| formula | symmetry | case | method | result |
|---|---|---|---|---|
| LaV(PO4)2 | C2 | - | r2SCAN+U | electron mass (along a) 40 m_e |
| cubic Ag3Li4RbF12 | Im-3, no. 204 | - | r²SCAN | site moments (Ag) 0.37 μB; site moments (F) 0.07 μB |
| YMg5In6 | Immm | - | r²SCAN | reflectance (450 nm) 73 %; reflectance (550 nm) 71 %; reflectance (633 nm) 71 %; reflectance (650 nm) 72 % |
| orthorhombic SnMgCe | Pnma, no. 62 | tin-119 Mössbauer spectra | r²SCAN | isomer shift against CaSnO3 or SnO2 (Sn) 1.80 mm/s; quadrupole splitting (Sn) -0.98 mm/s; field gradient Vzz (Sn) 11.8 ×10²¹ V/m²; field gradient's asymmetry (Sn) 0.15 |
| orthorhombic CuYSrTe2S | Cmcm, no. 63 | - | r2SCAN+rVV10 | mean Bader basin volume (Sr) 19.6 Å³; mean Bader basin volume (Y) 15.2 Å³; mean Bader basin volume (Cu) 15.0 Å³; mean Bader basin volume (Te) 39.8 Å³; mean Bader basin volume (S) 27.2 Å³ |
| trigonal MgSe2O6F2 | P-3, no. 147 | - | r2SCAN+rVV10 | gap slope with pressure 15.2 meV/GPa; calculated gap slope with log volume -0.34 eV; calculated least direct gap slope with log volume -0.08 eV; hydrostatic bulk modulus 22.4 GPa |
| CaAuZn11 | C2/m | - | r²SCAN | mean Bader basin volume (Ca) 13.8 Å³; mean Bader basin volume (Au) 22.1 Å³; mean Bader basin volume (Zn) 15.3 Å³ |
| Sc2TiPtN | P4/mmm | - | r²SCAN | interband ε2 (0.5 eV) 67; interband ε2 (0.75 eV) 33; interband ε2 (1 eV) 18; interband ε2 (1.25 eV) 14; interband ε2 (1.5 eV) 13; interband ε2 (2 eV) 15 |